{"formula": "Y3Co7Ru2", "sg": "R-3m, No. 166", "xc": "HSE06", "magnetic moment [μB per atom]": 1.3}
{"formula": "Mn4PAs3", "sg": "Pm", "xc": "PBEsol", "unit-cell parameter a [Å]": 5.336, "cell length b [Å]": 3.297, "c [Å]": 5.924, "density [g/cc]": 7.574, "mean nearest-neighbor separation [Å]": 2.306, "β (conventional cell) [degrees]": 90.06}
{"formula": "bismuth orthophosphate (BiPO4)", "sg": "I4_1/amd, No. 141", "xc": "LC-ωPBE", "theoretical VBM–CBM gap [eV]": 11.1, "measured": "BiPO4 (phase not stated): optical gap = 4.2 eV (Tauc-type extrapolation, hydrothermal powder, UV-Vis diffuse reflectance)"}
{"formula": "FeCo6Sb", "sg": "P4/mmm, No. 123", "xc": "LDA", "remark": "doubtful: it includes the strain energy of another functional's geometry", "heat of formation [eV per atom]": 0.1}
{"formula": "Sc4InSeS2", "sg": "P2/m, No. 10", "xc": "LDA", "mean density of states in a window of roughly ±0.2 eV centred on EF [states/eV per atom]": 0.504}
{"formula": "Sr2Cu3O5", "sg": "Cmmm, No. 65", "xc": "SevenNet-0 (machine-learned potential)", "volume [Å^3/atom]": 14}
{"formula": "mawsonite Cu6Fe2SnS8", "case": "under biaxial strain of +1.5% in the (001) plane", "xc": "r2SCAN", "remark": "not the ground state", "magnetic moment [μB per atom]": 0.4}
{"formula": "ZnB2GeO6", "sg": "R-3, No. 148", "xc": "r2SCAN", "effective mass of electrons [m0]": 0.60}
{"formula": "CaCu4In2Sn", "sg": "R-3m", "xc": "PET-OMat-S (machine-learned potential)", "volume [Å^3/atom]": 20}
{"formula": "Ti2Ni4CdGa", "sg": "P4/mmm, No. 123", "xc": "PET-OMat-S (machine-learned potential)", "remark": "without LO-TO splitting", "maximum zone-center phonon frequency (no LO-TO splitting) [cm-1]": 245}
{"formula": "Hf2Ta3As4", "sg": "Cm", "xc": "PET-MAD-S 1.6 (machine-learned potential)", "heat of formation [eV per atom]": -0.7}
{"formula": "YInCl6", "sg": "C2, No. 5", "xc": "r2SCAN+rVV10", "theoretical VBM–CBM gap [eV]": 4.2}
{"formula": "Sr2Ir2Al7Cd", "sg": "P2/m", "xc": "PET-MAD-S 1.6 (machine-learned potential)", "G_Hill [GPa]": 44.21, "VRH-averaged elastic modulus E [GPa]": 108.9, "Poisson's ratio (Voigt–Reuss–Hill average)": 0.231, "polycrystalline longitudinal sound velocity [km/s]": 4.676, "transverse wave speed cT in a polycrystalline solid [km/s]": 2.766, "Debye temperature from elastic constants [K]": 332.7}
{"formula": "Mg2LaTaO6", "sg": "R-3, No. 148", "case": "+3% [11-20] uniaxial strain", "xc": "PET-MAD-S 1.6 (machine-learned potential)", "volume [Å^3/atom]": 13}
{"formula": "PbSnS2", "sg": "Amm2, No. 38", "case": "under biaxial strain of +2% in the (001) plane", "xc": "rVV10", "theoretical VBM–CBM gap [eV]": 0.8, "measured": "unstrained PbSnS2 (Pnma): optical gap = 1.05 eV"}
{"formula": "Fe3Ir2PdNi6", "sg": "Pmm2, No. 25", "case": "(001) biaxial strain, ε∥ = +2.4%, ε⊥ = 0", "xc": "PBEsol", "mean nearest-neighbor separation [Å]": 2.542, "distance from nickel to the closest atom in its first coordination shell [Å]": 2.484, "longest center-to-vertex distance in the Ni coordination polyhedron [Å]": 2.656}